First-principles data

compound; system; theory; remark; ν_anh (Morse estimate) [cm⁻¹]
(101) surface of α-cristobalite SiO2 with 4.9 Q³ silanols/nm²; band of the O-H stretch of hydrogen-bonded OH bonded to Hf and Si (one mode per cell) at the reacting site before the step O-HfCl3* + N2H4 → O-HfCl2(NHNH2)* + HCl (earlier: HfCl4 binds at O-H and loses Cl as HCl), supercell cross-section 1.6 nm²; r2SCAN+rVV10; "such values missed their lab check in r2SCAN+rVV10; rough for a hydrogen-bonded group"; 3326